DFT results

Within PBEsol, neutral antisite Mn on the Mo sublattice in MoMn₂Al (Fm3̄m) (vs. pure elements, 32 atoms/cell) is found to have a formation energy of 0.5 eV.
A neutral Mg-site vacancy (6-fold site) in Mg₂Pd (I4₁/amd) (magnesium-rich, 48 atoms/cell) was studied in PBEsol, where its formation energy equals 1.7 eV.